| Crystal | Case | Theory | Remark | Peak absorption cross section at the oxygen K edge (1st peak out of 4) [Mb] | σ_peak (O K-edge, 2nd of 4 peaks) [Mb] | O K-edge XANES intensity at the top of peak 3 of 4 (as a cross section) [Mb] | O K-edge XAS intensity at the top of peak 4 of 4 (as a cross section) [Mb] |
|---|---|---|---|---|---|---|---|
| a-InGaZnO4 | O atom (neighbours Ga at 1.93 Å (which has 5 O), Zn at 1.94 Å (4 O), Zn at 2.13 Å (5 O), In at 2.16 Å (6 O)), defect-free, quenched sample 6, 1 eV broadening, energy scale calibrated to ZnO's measured peak | r2SCAN with half a core hole | not checked against measurements; a learned potential made the glass | 1.20 | 0.98 | 0.78 | 0.73 |